Computed values

We ran r2SCAN meta-GGA on an In atom (bonded to 6 O; 3.67 Å from the defect) at an O vacancy (charge 0; the missing O was bonded to 1 In, 1 Ga and 1 Zn; nearest metals Ga at 1.4 Å, Zn at 1.6 Å, In at 2.1 Å, Zn at 3.3 Å and Zn at 3.4 Å) in amorphous In-Ga-Zn-O (In:Ga:Zn = 5:1:3) (remark: not checked against measurements; a learned potential made the glass; with the core hole its sign may differ) and found that its initial-state In 1s binding-energy shift (relative to its element's mean in the defect-free film) is -0.52 eV and its initial-state In 1s binding-energy shift (relative to the same atom without the defect) is -0.05 eV.
We ran DD-PBE0 on HSE06 geometries on a silicon substitutional on lanthanum adjacent to an oxygen vacancy defect in A-type lanthanum oxide (charge 0, spin 1/2, on the O site with 4 La at a mean 2.39 Å, about Cs symmetry, nucleus: O with 1 Si at 1.71 Å and 3 La at 2.57 to 2.68 Å, 4.36 Å from the atom with the most spin, mean of 2 alike) (remark: this charge is never the stable one) and found that its isotropic ¹⁷O hyperfine coupling a is -4.55 MHz, its axial ¹⁷O hyperfine coupling b (A∥ = a + 2b) is -0.46 MHz, its quadrupole coupling eQVzz/h of ¹⁷O is -2.95 MHz and its net spin on the atom (in its Voronoi cell) is 0.004 electrons.
We ran HSE06 hybrid DFT on a silver substitutional on aluminum in zinc-blende aluminum phosphide in No. 216 and found that its zero phonon line (electron capture at charge -1) is 0.89 eV, its relaxation energy (electron capture at charge -1) is 0.19 eV, its mean phonon energy (electron capture at charge -1) is 45 meV, its lower bound on the Huang Rhys factor (electron capture at charge -1) is 4.2, its classical barrier to nonradiative capture (electron capture at charge -1) is 0.64 eV and its emission peak if radiative (electron capture at charge -1) is 0.70 eV.
When MoO2Cl2 adsorbed on Mo(321) with a precoverage of 7.2 CO nm⁻² (surface cell area 1.11 nm²) is calculated with RPBE//rev-vdW-DF2 (remark: the same calculation in rev-vdW-DF2 missed its lab check on clean surfaces; the layer rearranges into a higher form than its reference, and a lower one may exist; it may split as it lands; an adsorbed state may be short-lived), the change in adsorption energy from the clean surface (positive if weaker) is 1.70 eV.
When an O atom (bonded to 3 In and 1 Zn; 3.19 Å from the defect) at an O vacancy holding one H (charge +1; as H on metal; the missing O was bonded to 3 In; nearest metals In at 2.1 Å, In at 2.3 Å, In at 2.4 Å, Zn at 3.1 Å and In at 3.8 Å) in amorphous In-Zn oxide (In:Zn = 5:1) is calculated with r2SCAN meta-GGA (remark: such values missed their lab check; a learned potential made the glass; the sign means little, as η is near 1), the quadrupole coupling C_Q of ¹⁷O is -1.14 MHz and the field-gradient asymmetry η is 0.90.
We ran HSE06 hybrid DFT on Ru on Sc's site in cubic Sc2O3 in Ia-3 (on the 8a site with 6 O neighbours at a mean 2.12 Å) (remark: less sure for a partly filled d or f shell; the host's gap may be too narrow) and found that its transition level above valence band (+2/+1) is 1.72 eV, its transition level below conduction band (+2/+1) is 3.99 eV, its transition level above valence band (+1/0) is 2.80 eV, its transition level below conduction band (+1/0) is 2.91 eV, its transition level above valence band (0/-1) is 3.76 eV and its transition level below conduction band (0/-1) is 1.95 eV.
We ran r2SCAN meta-GGA on an H atom (neighbours In at 1.79 Å (which has 5 O), In at 1.86 Å (4 O); nearest O at 2.42 and 2.47 Å) at an O vacancy holding two H (charge 0; as two H on metals; the missing O was bonded to 1 In, 2 Ga and 1 Zn; nearest metals Ga at 1.7 Å, Zn at 1.8 Å, In at 2.2 Å, Ga at 3.1 Å and In at 3.7 Å) in amorphous In-Ga-Zn-O (In:Ga:Zn = 2:1:1) (remark: such values missed their lab check, which had only other elements; a learned potential made the glass) and found that its quadrupole coupling C_Q of ²H is 0.076 MHz and its field-gradient asymmetry η is 0.33.
We ran transition-state theory on r2SCAN+rVV10 on the reaction N-Ta(NtBu)(NEt2)2* + N2H4 → N-Ta(NtBu)(NEt2)(NHNH2)* + HNEt2 (co-reactant's ligand exchange; following N-H* + Ta(NtBu)(NEt2)3 → N-Ta(NtBu)(NEt2)2* + HNEt2; the grafted Ta is bonded to one NH of the surface) on β-phase Si3N4(0001) at coverages of 6.0 NH2 nm⁻² and 6.0 NH nm⁻² (1.50 nm² supercell) (remark: this method missed its lab check on barriers; a higher saddle may lie on the way) and found that its log10 of the rate of crossing the barrier in s⁻¹ (from the gas at 1 Torr, per free site, 100 °C) is -3.5, its log10 of the rate of crossing the barrier in s⁻¹ (from the gas at 1 Torr, per free site, 200 °C) is -2.6, its log10 of the rate of crossing the barrier in s⁻¹ (from the gas at 1 Torr, per free site, 300 °C) is -2.0, its log10 of the rate of crossing the barrier in s⁻¹ (from the gas at 1 Torr, per free site, 400 °C) is -1.5, its log10 of the rate constant of crossing the barrier in s⁻¹ (from the adsorbed state, 100 °C) is 0.0 and its log10 of the rate constant of crossing the barrier in s⁻¹ (from the adsorbed state, 200 °C) is 2.4.
We ran r2SCAN meta-GGA on an In atom (bonded to 6 O; to 5 O without the defect; 3.90 Å from the defect) at an O vacancy (charge +2; the missing O was bonded to 3 In and 1 Zn; nearest metals In at 2.3 Å, In at 2.3 Å, In at 2.4 Å, Zn at 2.8 Å and Zn at 3.3 Å) in amorphous In-Ga-Zn-O (In:Ga:Zn = 2:1:3) (remark: such values missed their lab check, which had only other elements; a learned potential made the glass) and found that its quadrupole coupling C_Q of ¹¹⁵In is -201 MHz and its field-gradient asymmetry η is 0.84.
We ran r2SCAN-D4/SMD//B3LYP-D4 on Hf–O bond cleavage of the Hf(OH)3–OAl(OH)2(H2O) cluster (a doped/mixed HfO2 model) by HF2⁻ in water (with 3 extra explicit water molecules and 1 M etchant, route where the new group first attaches to the metal) (remark: this method missed its lab check; includes the metal's uptake of water; the metal may hold too few waters; forms with a further bridge, which can be much lower, were left out) and found that its Gibbs energy of the reactant complex relative to the separated reactants (25 °C) is -82.3 kJ/mol, its Gibbs energy of the first transition state relative to the separated reactants (Hf-F forms, 25 °C) is -45.0 kJ/mol, its Gibbs energy of the second transition state relative to the separated reactants (Hf-F forms, 25 °C) is -80.5 kJ/mol and its Gibbs energy of the third transition state relative to the separated reactants (Hf-O breaks, 25 °C) is -100.9 kJ/mol.
We ran HSE06 hybrid DFT on a rhodium substitutional on titanium in tetragonal lead titanate and found that its distance from the Rh atom to its nearest neighbour, O (charge +1) is 1.74 Å, its displacement of the Rh atom from the lattice site (charge +1) is 0.34 Å, its distance from the Rh atom to its nearest neighbour, O (charge 0) is 1.83 Å, its displacement of the Rh atom from the lattice site (charge 0) is 0.33 Å, its distance from the Rh atom to its nearest neighbour, O (charge -1) is 1.99 Å and its displacement of the Rh atom from the lattice site (charge -1) is 0.35 Å.
We ran RPBE on rescaled PBEsol geometries on adsorbed H* on the (111) facet of iridium in No. 225 (unreconstructed stepped (332) slab, type-B close-packed step edge with a triangular microfacet, terraces 12.5 Å across, 8.1 Å of step per H atom) (remark: the same calculation in r2SCAN+rVV10 missed its lab check; a single point with large forces left, so relaxing it would change the energy) and found that its binding energy to the step (from its best terrace site to its best step site, positive if it gathers at steps) is 0.08 eV, its change in the step energy per length (on moving the H from the terrace to the step) is -10 meV/Å, its log10 of the ratio of its best step site's occupancy to its best terrace site's (dilute Boltzmann estimate at 25 °C) is 1.4, its log10 of the ratio of its best step site's occupancy to its best terrace site's (dilute Boltzmann estimate at 200 °C) is 0.9 and its log10 of the ratio of its best step site's occupancy to its best terrace site's (dilute Boltzmann estimate at 400 °C) is 0.6.
When a surface O atom (bonded to H and Sn, and to In of the adsorbate; donating an H bond to O; 0.1 Å above the adsorbate-free surface's top heavy atom) beside the adsorbed product of the step O-H* + InMe3 → O-InMe2* + CH4 on hydroxylated rutile SnO2(110) with surface densities of 4.7 terminal and 4.7 bridging OH per nm² (adsorbed at an areal density of 0.78/nm²) is calculated with r2SCAN+rVV10 (remark: the product may have lower forms), the bond length O-H is 0.97 Å, the bond length O-Sn is 2.08 Å, the bond length O-In (to the adsorbate) is 2.25 Å and the hydrogen-bond length from H to its acceptor (donated to O) is 2.27 Å.
We ran RPBE//rev-vdW-DF2 on CoCl adsorbed on (110)-oriented, Al/Co-terminated CoAl after prior adsorption of 6.6 H atoms per nm² (surface cell area 0.91 nm²) (remark: the same calculation in rev-vdW-DF2 missed its lab check on clean surfaces) and found that its formation energy (against Co(s), HCl(g) and H2(g)) is -0.51 eV.
We ran DFT-LDA on polar orthorhombic (Pca21) ZrO2 with uncompensated vacancies on 3.12% of the O sites ((001) film at -2% biaxial strain, Zr32O62 cell, uniform polarization reversal with oxygen crossing the cation planes, through Pbcm) (remark: not checked against measurements) and found that its switching barrier is 99.4 meV per formula unit, its energy of the reversed state relative to the start, with the dopants left in place is 2.6 meV per formula unit and its spontaneous polarization (half the charge switched along c) is 64.1 μC/cm².
We ran RPBE//rev-vdW-DF2 on Al(CH3CH(CH2)CH3)2(Me-amd)(ad) → Al(CH3CH(CH2)CH3)(Me-amd)(ad) + CH3CH(CH2)CH3(ad) (RuAl(110) slab, Al/Ru termination) (Me-amd: N,N'-dimethylacetamidinate) (remark: this method puts whole depositions too far uphill) and found that its reaction energy (each species adsorbed separately) is -0.81 eV.
When the reaction Zr(tfac)3* + F* → Zr vacancy + ZrF(tfac)3(g) (tfac = trifluoroacetylacetonate) at a top Zr atom (originally bonded to 6 F; already out on the surface, 6.4 Å from its lattice site) on fluorinated (-111) facet of m-ZrO2 carrying 18.0 F per square nanometre (rebuilt surface, 1.33 nm² simulation cell) is calculated with rev-vdW-DF2//r2SCAN+rVV10 (remark: not checked against measurements; crowded by its periodic images; includes a rearrangement of the surface; the surface has many rebuilt forms, and lower ones may exist; the surface is metastable, as it has a lower form), the desorption energy of the etch product is 2.78 eV.
We ran harmonic transition-state theory on optB88-vdW//rev-vdW-DF2 on the dissociation of adsorbed SiH2OH into adsorbed SiHOH and H on Ru(10-11) (remark: the same calculation in rev-vdW-DF2 missed its lab check on barriers) and found that its log10 of the forward rate constant in s⁻¹ (200 °C) is 12.8, its log10 of the forward rate constant in s⁻¹ (300 °C) is 12.8, its log10 of the forward rate constant in s⁻¹ (400 °C) is 12.8 and its log10 of the backward rate constant in s⁻¹ (300 °C, per site at unit coverages) is 10.3.
When a surface O atom (bonded to 3 Zr, and to S of the adsorbate; 0.2 Å below the adsorbate-free surface's top heavy atom) beside reacted SF4 (split into F3S (on O and Zr) and F (on Zr)) on bare monoclinic ZrO2(-111) (coverage 0.75 per nm²) is calculated with r2SCAN ΔSCF on r2SCAN+rVV10 geometries (remark: its lab check passed, but had no case like this; other products may be lower), the core-level O 1s binding energy (from the vacuum level of the adsorbate-free surface, calibrated to one measured line) is 538.47 eV, the core-level O 1s binding-energy shift (relative to the substrate's own line) is 3.33 eV, the initial-state part of the O 1s shift (relative to the substrate's own line) is 2.27 eV and the final-state (screening) part of the O 1s shift (relative to the substrate's own line) is 1.06 eV.
When an ordered monolayer of the alcohol C4H10O (R-OH → RO* + H*, R = butyl, H* on a surface anion) on pristine (10-10) face of GaN (2.43 × 10¹⁴ molecules/cm², 2 per cell) is calculated with optB88-vdW on rev-vdW-DF2 geometries (remark: this kind of calculation missed its lab check; such changes were mostly too negative), the change in work function on coating (the step in the vacuum level, with no band bending) is -0.50 eV.
When interstitial hydrogen near the interface of SiO2 with Si0.75Ge0.25(001) pseudomorphically strained to Si (d = 0.9 Å from interface 2 into a-SiO2, bonding: 1 O (q = +1), 1 Si (q = -1)) is calculated with HSE06 hybrid DFT (remark: one site in one model; shallow levels aren't counted; its rebonding leaves an atom further out short of a bond; a lower state of another sort isn't counted), the stable charge with the Fermi level at the VBM of Si0.75Ge0.25 is 1 e and the stable charge with the Fermi level at the CBM of Si0.75Ge0.25 is -1 e.
When a surface Ta atom (bonded to 5 N, and to Cl of the adsorbate; 0.6 Å below the adsorbate-free surface's top heavy atom) beside the adsorbed product of the step MoO2Cl2 → MoO2Cl* + Cl* on structurally distorted (100)-oriented cubic TaN with a bare surface (adsorbed at an areal density of 0.65/nm²) is calculated with r2SCAN ΔSCF on r2SCAN+rVV10 geometries (remark: its lab check passed, but had no case like this; the thin slab distorts; the surface is metastable, as it has a lower form; the program warned about the relaxation's electronic state; the slab is probably too thin, so it may be 0.4 eV off; its calibration, in a metal, may not carry over; the product may have lower forms), the core-level Ta 4f7/2 binding energy (from the Fermi level, calibrated to one measured line) is 24.18 eV.
We ran PBEsol ΔSCF on r2SCAN+rVV10 geometries on an F atom (bonded to Cl; one of 2 alike) of intact adsorbed ClF3 on amorphous Al2O3 with a surface OH density of 7.2 nm⁻² (adsorbed at an areal density of 0.90/nm²) (remark: not checked against measurements; one small patch, and a learned potential made the glass; the surface is metastable, as it has a lower form; at best metastable, as a reacted form is lower; less sure, as electrons probably drifted into a level that the hole pulls down) and found that its core-level F 1s binding-energy shift (relative to F bonded to Cl in gaseous ClF3, a mean over 2 such atoms) is -2.88 eV.
We ran HSE06 hybrid DFT on the V_O + 2H defect close to the β-Ga2O3(-201)/amorphous SiO2 interface (1.0 Å inside β-phase Ga2O3 from interface #1) (remark: one site in one model; a metastable level; the passivant doesn't stay bonded at the defect; its depth differs with its charge; this method missed its lab check) and found that its transition level above valence band of β-Ga2O3 (+2/+1) is 3.97 eV.